First-principles data

compound & symmetry & system & functional & result \\
\hline
AuGa & - & (001) film, about 13 Å thick, with Zn for the outermost Ga & RPBE & D(E) averaged from about 0.2 eV below to about 0.2 eV above E$_F$ 0.342 states/eV per atom \\
PdAu$_3$ & C2/m, no. 12 & - & DFT-PBE & D(E) averaged from about 0.2 eV below to about 0.2 eV above E$_F$ 0.351 states/eV per atom \\
Sc$_2$Pt$_3$Si$_2$ & - & (010) surface slab, approximately 9 Å thick, with Lu on the outermost Sc sites & DFT-PBE & D(E) averaged from about 0.2 eV below to about 0.2 eV above E$_F$ 0.468 states/eV per atom \\
Co$_2$NiSi$_6$ & P-3m1, no. 164 & (11-20)-oriented surface, 7.5 Å thick layer & DFT (LDA) & D(E) averaged from about 0.2 eV below to about 0.2 eV above E$_F$ 0.515 states/eV per atom \\
TiVTe$_4$ & P2/m, no. 10 & free-standing 2D crystal, thickness of 2 layers & LDA (VWN) & D(E) averaged from about 0.2 eV below to about 0.2 eV above E$_F$ 0.706 states/eV per atom; spin polarization P close to the Fermi level 25.55 %; maximum site-projected spin moment 0.802 Bohr magnetons \\
tetragonal tungsten disilicide & - & (001)-oriented surface, 11.7 Å thick layer & AM05 & D(E) averaged from about 0.2 eV below to about 0.2 eV above E$_F$ 0.487 states/eV per atom \\
GeNiSi & - & (110) film, about 8 Å thick, with Ti for the outermost Si & AM05 & D(E) averaged from about 0.2 eV below to about 0.2 eV above E$_F$ 0.532 states/eV per atom \\
CoNiSi$_2$ & Pmn2$_1$, no. 31 & - & DFT-PBEsol & D(E) averaged from about 0.2 eV below to about 0.2 eV above E$_F$ 0.338 states/eV per atom \\